DFT results

monoclinic Li3TaO4 (space group P2/c, #13), neutral vacant lithium site (site 6 of 6), 48 atoms/cell by r2SCAN meta-GGA => mean outward shift of the defect site's first shell of neighbours 0.072 Å, largest shift of a host atom 0.106 Å
hexagonal Hf5MoN6 (space group P-6m2, #187), neutral vacant hafnium site (site 3 of 3), 48 atoms/cell by r2SCAN meta-GGA => mean outward shift of the defect site's first shell of neighbours 0.088 Å, largest shift of a host atom 0.121 Å
CaBi (space group P4/mmm), neutral Bi vacancy, 32-atom cell by r2SCAN meta-GGA => mean outward shift of the defect site's first shell of neighbours -0.067 Å, largest shift of a host atom 0.325 Å
orthorhombic ordered Hg0.5Zn0.5Se (space group Pmn21, #31), neutral vacant selenium site (next to 1 Hg and 3 Zn), 32 atoms/cell by HSE06 hybrid DFT => mean outward shift of the defect site's first shell of neighbours -0.123 Å, largest shift of a host atom 1.919 Å
orthorhombic Ti3Nb3Al10 (space group Cmmm, #65), neutral vacant aluminum site (next to 6 Al, 2 Nb and 4 Ti), 32 atoms/cell by r2SCAN meta-GGA => mean outward shift of the defect site's first shell of neighbours -0.007 Å, largest shift of a host atom 0.079 Å
rhombohedral PtPd3In4 (space group R-3m, #166), neutral palladium-on-indium antisite defect (next to 7 Pd and 1 Pt), 32 atoms/cell by r2SCAN meta-GGA => mean outward shift of the defect site's first shell of neighbours 0.080 Å, largest shift of a host atom 0.221 Å
orthorhombic Pb4F7I (space group Cmcm, #63), neutral vacant fluorine site (11-fold site), 24 atoms/cell by r2SCAN meta-GGA => mean outward shift of the defect site's first shell of neighbours -0.048 Å, largest shift of a host atom 0.348 Å
tetragonal FeCo2PtNi4 (space group P4mm, #99), neutral nickel-on-cobalt antisite defect, 32 atoms/cell by r2SCAN meta-GGA => mean outward shift of the defect site's first shell of neighbours 0.001 Å, largest shift of a host atom 0.021 Å
monoclinic H2MnAsO5 (space group C2/c, #15), neutral vacant oxygen site (next to 1 As and 1 Mn), 36 atoms/cell by HSE06 hybrid DFT (remark: not the ground state) => mean outward shift of the defect site's first shell of neighbours -0.078 Å, largest shift of a host atom 0.215 Å
triclinic Hf2VS3Se3 (space group P1, #1), neutral vacant selenium site (site 2 of 3), 36 atoms/cell by rVV10 => mean outward shift of the defect site's first shell of neighbours 0.374 Å, largest shift of a host atom 0.416 Å
TiNbFe4 (space group F-43m), neutral Nb-on-Ti antisite, 24-atom cell by r2SCAN meta-GGA (remark: doubtful) => mean outward shift of the defect site's first shell of neighbours 0.005 Å, largest shift of a host atom 0.033 Å
CdZn3S3Se (space group P3m1), neutral Cd-on-Zn antisite (next to 1 S and 3 Se), 32-atom cell by r2SCAN meta-GGA => mean outward shift of the defect site's first shell of neighbours 0.140 Å, largest shift of a host atom 0.179 Å